First-principles data

compound, system, functional, remark, "infrared intensity (per cell, field normal to the surface) [km/mol]"
amorphous SiO2 surface with 4.1 OH groups per nm², "band of the umbrella of SiH3 bonded to O (one mode per cell) at the reacting site before the step O-H* + O-SiH3* → (O)2SiH2* + H2 (earlier: SiH3(NiPr2) binds at O-H and loses NiPr2 as HNiPr2), 1.5 nm² cell", DFT (PBEsol), "not checked against measurements; one small patch, and a learned potential made the glass", 41
"H-saturated Si(100)-2×1 (two H per dimer, one on each Si)", "band of the wag of CH2 bonded to C and N (mixed with the umbrella of CH3 bonded to C; one mode per cell) at the reacting site after the step Si-H* + Hf(NEtMe)4 → Si-NEtMe* + HfH(NEtMe)3, 1.2 nm² cell", r2SCAN+rVV10, "not checked against measurements; this method's intensities are noisy on Si and Ge, and weak ones by twofold or more; the product may have lower forms", 0.7